DFT results

When the reaction Ru(tmm)(CO)3 → Ru(tmm)(CO)2* + CO (Ru(tmm)(CO)3 = tricarbonyl(trimethylenemethane)ruthenium) at a full inhibitor layer of octylphosphonic acid (bound by OctPO3H2 + OH* → PC8H18O3* + H2O; 0.7 per nm²) on methyl-functionalized amorphous SiO₂ (model of SiOCH) with 2.8 Si-CH₃/nm² and 1.4 OH/nm² (in-plane cell area 1.45 nm², pressure of the gas 10 Pa) is calculated with transition-state theory on optB88-vdW//r2SCAN+rVV10 (remark: not checked against measurements; a spectator ligand has slipped on or left its metal; from a constrained structure, not a true saddle; one patch of a glass that a learned potential made; the constraint may raise the top; the slab may have a lower form; the true top may be higher; with estimated vibrations), the log10 of the forward rate constant from the adsorbed state (s⁻¹) at 250 °C is -8.9.